Computed values

HSE06 hybrid DFT gives trigonal Co₂UO₆ (space group P-31m, #162) a magnetic moment of 0.00 μB per atom.

r2SCAN+U gives orthorhombic Fe₂OF₄·2H₂O (space group Cmce, #64) a magnetic moment of 0.00 μB per atom.

r2SCAN meta-GGA predicts that trigonal AsSeS (space group P3₁21, #152) has a magnetic moment of 0.00 μB per atom.

r2SCAN+rVV10 gives rhombohedral MnTiO₃ (manganese(II) titanate) (space group R3c, #161) a magnetic moment of 0.00 μB per atom.

r2SCAN+rVV10 gives monoclinic ordered Cd₀.₅Zn₀.₅Cl₂ (space group P2/c, #13) a magnetic moment of 0.00 μB per atom.

r2SCAN+U+rVV10 predicts that tetragonal Tl₃CrCl₅ (space group P4bm, #100) has a magnetic moment of 0.00 μB per atom.

r2SCAN meta-GGA gives tetragonal CaCuF₄ (space group I4/mcm, #140) a magnetic moment of 0.00 μB per atom.

r2SCAN meta-GGA predicts that monoclinic KCaO₃(O₂)₂ (space group C2, #5) has a magnetic moment of 0.11 μB per atom.

r2SCAN meta-GGA gives monoclinic ordered Ba₀.₅Sr₁.₅PBr (space group Cm, #8) a magnetic moment of 0.00 μB per atom.

DFT (PBE) gives hexagonal V₂W₃SiC₄ (space group P-6m2, #187) a magnetic moment of 0.00 μB per atom.

r2SCAN meta-GGA predicts that triclinic Fe₄GeN₅ (space group P1, #1) has a magnetic moment of 0.40 μB per atom.

r2SCAN meta-GGA gives cubic LiTl₂LuF₆ (space group Fm-3m, #225) a magnetic moment of 0.00 μB per atom.

DFT (PBE) gives tetragonal Zr₃GeO₈ (space group I-42m, #121) a magnetic moment of 0.00 μB per atom.

r2SCAN+rVV10 predicts that SnSe2 (space group R-3m) has a magnetic moment of 0.00 μB per atom.

DFT (PBE) gives rhombohedral Mg₃SbO₆ (space group R3, #146) a magnetic moment of 0.10 μB per atom.

r2SCAN meta-GGA gives hexagonal AuIn (space group P6₃/mmc, #194) a magnetic moment of 0.00 μB per atom.